Simulation summary

Cs₃C₈ [R3̄m, #166] was studied in r2SCAN+rVV10, where its crystal density equals 2.50 g/cm³, its decomposition energy (negative if stable) equals 22 meV atom⁻¹, its cohesion energy equals 5.87 eV per atom and its D(E_F) equals 0.43 per eV per atom.
Within r²SCAN, Ti₂Cu₃P₄ [Pm, #6] is found to have a crystal density of 4.98 g/cm³, a decomposition energy (negative if stable) of 56 meV atom⁻¹, a cohesion energy of 4.45 eV per atom and a D(E_F) of 0.25 per eV per atom.
In₆WO₁₂ [R3̄, #148] was studied in r²SCAN, where its crystal density equals 7.55 g/cm³, its decomposition energy (negative if stable) equals 7 meV atom⁻¹ and its cohesion energy equals 4.91 eV per atom.
bismuth magnesium titanate [R3, #146] was studied in r²SCAN, where its crystal density equals 7.72 g/cm³, its decomposition energy (negative if stable) equals 14 meV atom⁻¹ and its cohesion energy equals 5.05 eV per atom.
Within r²SCAN, Li₃InO₃ [R3̄, #148] is found to have a crystal density of 4.34 g/cm³, a decomposition energy (negative if stable) of 17 meV atom⁻¹ and a cohesion energy of 4.18 eV per atom. As measured, Li3InO3 (P-3c1) has a density of 4.4 g/cm³ (single crystal, X-ray density, X-ray diffraction).
Within r2SCAN+rVV10, ThNH [Pnma, #62] is found to have a crystal density of 9.19 g/cm³, a decomposition energy (negative if stable) of 18 meV atom⁻¹ and a cohesion energy of 5.97 eV per atom.
inverse perovskite Ca₃SnO was studied in r2SCAN+rVV10, where its crystal density equals 3.83 g/cm³, its decomposition energy (negative if stable) equals -67 meV atom⁻¹ and its cohesion energy equals 4.44 eV per atom.
AgScSe₂ [P3̄m1, #164] was studied in r2SCAN+rVV10, where its crystal density equals 6.02 g/cm³, its decomposition energy (negative if stable) equals -4 meV atom⁻¹ and its cohesion energy equals 4.48 eV per atom. In experiments on AgScSe2 (orthorhombic, AgErSe2 type, P212121), the density is 5.33 g/cm³ (X-ray density).
ThAu [Cmcm, #63] was studied in r²SCAN, where its crystal density equals 13.67 g/cm³.
Within r²SCAN, CuBSeS [I2₁2₁2₁, #24] is found to have a crystal density of 5.00 g/cm³, a decomposition energy (negative if stable) of 37 meV atom⁻¹ and a cohesion energy of 4.20 eV per atom.
HfNi2Ge2 [I4/mmm] was studied in r²SCAN, where its crystal density equals 10.14 g/cm³, its decomposition energy (negative if stable) equals 109 meV atom⁻¹, its cohesion energy equals 5.16 eV per atom and its D(E_F) equals 0.48 per eV per atom.
Within GGA-PBE, Pt₆Pb₂P [I4/mmm, #139] is found to have a crystal density of 16.17 g/cm³, a decomposition energy (negative if stable) of 20 meV atom⁻¹, a cohesion energy of 4.97 eV per atom and a D(E_F) of 0.39 per eV per atom.
ScF3 [Pnma] was studied in r2SCAN+rVV10, where its crystal density equals 4.05 g/cm³, its decomposition energy (negative if stable) equals -4211 meV atom⁻¹ and its cohesion energy equals 6.00 eV per atom. Experimentally, ScF3 (Pnma) has a density of 4 g/cm³ (ScF3(II), orthorhombic, X-ray density, metastable phase made at 100 kbar). Experimentally, ScF3 (Pm-3m) has a cohesive energy of 5.86 eV per atom (heats of formation).
Within r²SCAN, Cu₂ZrSn [P6₃/mmc, #194] is found to have a crystal density of 8.31 g/cm³, a decomposition energy (negative if stable) of 15 meV atom⁻¹, a cohesion energy of 4.48 eV per atom and a D(E_F) of 0.17 per eV per atom.
Within r2SCAN+rVV10, Pb₂TeO₅ [C2/c, #15] is found to have a crystal density of 8.87 g/cm³, a decomposition energy (negative if stable) of -31 meV atom⁻¹ and a cohesion energy of 4.19 eV per atom. In the lab, it shows a density of 8.806 g/cm³ (ottoite, calculated from X-ray cell).
LiGaCO₄ [Pnma, #62] was studied in GGA-PBEsol, where its crystal density equals 4.35 g/cm³.